Computed values

PBEsol predicts that a neutral Se-on-Ag antisite (site 1 of 2) in Ag₂MgSe₄Te (#74) (32-atom host supercell) (remark: doubtful) has a N(E) within ~0.4 eV of E_F of 0.317 states/eV per atom.
HSE06 predicts that a (110) slab of AuLa₃Zn₂ (#123) (slab thickness = 7.9 Å) has a calculated band gap of 0.00 eV.
rev-vdW-DF2 predicts that a 2D slab of GeSSe (#14) (2-layer) has a cleavage energy of 0.27 J/m2.
OFR2 gives Pt incorporated on the Sn sublattice in chalcopyrite P₂SnZn (on 1 of 10 sublattice sites) a calculated HOMO-LUMO energy gap ΔE_HL of 0.000 eV.
PBEsol gives a (100) slab of Ca₂CuPd₂ (#71) (slab thickness = 8.5 Å) a surface energy per unit area of 1.10 J/m2.
OFR2 gives the neutral Ir vacancy (5-fold site) in Ir₃La₂NiP₄ (#115) (relative to the pure elements, supercell of 40 atoms) (remark: doubtful: it includes the strain energy of another functional's geometry) an E_form of 1.79 eV.
DD-PBE0 predicts that the neutral Al vacancy (site 2 of 2) in Al₂As₅Ga₄P (#6) (24-atom host supercell) has a calculated largest gap near E_F of 0.679 eV and a calculated HOMO-LUMO energy gap ΔE_HL of 0.000 eV.
r2SCAN+D4 predicts that Ga incorporated on the Zn sublattice (site 3 of 3) in Cd₂MgTe₆Zn₃ (#6) (on 1 of 12 sublattice sites) (remark: doubtful) has a cell spin magnetic moment of 0.500 Bohr magnetons and a largest local magnetic moment (spin contribution) of 0.123 Bohr magnetons.
WC predicts that the (110) surface of La3Pd2Au3 (Cmcm) (7.7 Å film) has a N(E) within ~0.2 eV of E_F of 0.665 states/eV per atom.
HISS predicts that a (010) slab of Cl₃RbSn (#38) (slab thickness = 11.4 Å) (remark: doubtful: it includes the strain energy of another functional's geometry) has a surface energy per unit area of -0.05 J/m2.
PBEsol gives Eu substituting for Ba in KBa4Bi3O (Fmmm) (1 in 16) a lattice parameter along the a axis of 12.58 Å, a b-axis lattice constant of 12.61 Å, a length of lattice vector c of 16.49 Å, an average distance from the impurity site to its closest neighbour of 2.243 Å and a relative change in volume per atom of -1.105 %.
MVS gives the (10-10) surface of ZrCoZn (P-62m) (17.6 Å film) a N(E) within ~0.2 eV of E_F of 0.810 states/eV per atom.